Simulation summary

## BaPt₂Ga₂ in I4/mmm
DFT (LDA) results
N(E) within ~0.2 eV of EF: 0.530 states/eV per atom

## Cu₄Bi in I4/m
DFT (r2SCAN) results
N(E) within ~0.2 eV of EF: 0.303 states/eV per atom
elastic constant C11: 128.6 GPa
elastic constant C12: 69.71 GPa
elastic constant C13: 97.98 GPa
elastic constant C33: 115.7 GPa
elastic constant C44: 29.15 GPa

## CdZnGe₂Bi₄ in I4̄
rSCAN results
N(E) within ~0.2 eV of EF: 0.087 states/eV per atom

## CaIrCuZn in R3m
PBEsol+U results
N(E) within ~0.2 eV of EF: 0.430 states/eV per atom
⟨vF⟩: 5.194 10⁵ m/s

## MgHg3RhNi in C2/m, at 8 GPa
DFT (r2SCAN) results
N(E) within ~0.2 eV of EF: 0.397 states/eV per atom

## Nb₃Ru₄Al in Cmmm
AM05 results
N(E) within ~0.2 eV of EF: 0.812 states/eV per atom

## Ta₂Mo₃IrAl₂ in P4mm
DFT (PBEsol) results
N(E) within ~0.2 eV of EF: 0.783 states/eV per atom
shear modulus (VRH average): 69.25 GPa
E_Hill: 188.2 GPa
elastic constant C11: 269.9 GPa
elastic constant C12: 200.7 GPa
elastic constant C13: 181.3 GPa

## CrB-type YSi in Cmcm, -1.5% strain applied along the [010] axis
hybrid DFT (HSE06) results
N(E) within ~0.2 eV of EF: 0.415 states/eV per atom
⟨vF⟩: 5.524 10⁵ m/s
strain energy per atom: 3.062 meV atom⁻¹
σ_uniaxial (tensile > 0): -3.117 GPa